Calculated properties

With r2SCAN, we obtain for TiNbCu₄Al₂ (space group P4/mmm, #123) ((001) plane strained biaxially by -1%) a strain normal to the (001) plane of 1.320 %.
Calculations on UAuSb₂ (space group P4/nmm, #129) ((001) plane strained biaxially by +1%) with PBEsol yield a strain normal to the (001) plane of -0.973 %.
Calculations on CaZnSiGeN4 (space group I-4) (-1% biaxial strain in the (001) plane) with HSE06 yield a strain normal to the (001) plane of 1.804 %.
Calculations on Sc₂OS₂ (space group P4/nmm, #129) ((001) plane strained biaxially by +2.4%) with r2SCAN yield a strain normal to the (001) plane of -1.452 %.
With r2SCAN+rVV10, we obtain for WOBr₄ (space group I4, #79) ((001) plane strained biaxially by -0.75%) a strain normal to the (001) plane of 0.201 %.
Calculations on PtPd₅As (space group P4/mmm, #123) ((001) plane strained biaxially by +1.5%) with r2SCAN yield a strain normal to the (001) plane of -1.811 %.
Calculations on Li2MnSiSe4 (space group I-42m) (+1.5% biaxial strain in the (001) plane) with HSE06 yield a strain normal to the (001) plane of -1.812 %.
Calculations on Pt4Ag2InGa (space group P4/mmm) (-2% biaxial strain in the (001) plane) with r2SCAN yield a strain normal to the (001) plane of 2.784 %.
With r2SCAN, we obtain for ScSiGeTaO₈ (space group I4̄m2, #119) ((001) plane strained biaxially by +2.4%) a strain normal to the (001) plane of -1.415 %.
Calculations on LaPtIn4Ga2 (space group P4/mmm) (+3% biaxial strain in the (001) plane) with r2SCAN yield a strain normal to the (001) plane of -2.868 %.
Calculations on CaLaSe₂ (space group P4/mmm, #123) ((001) plane strained biaxially by +0.75%) with r2SCAN yield a strain normal to the (001) plane of -0.197 %.
With r2SCAN, we obtain for Hg₄ZnSeTe₄ (space group I4̄m2, #119) ((001) plane strained biaxially by +2%) a strain normal to the (001) plane of -2.771 %.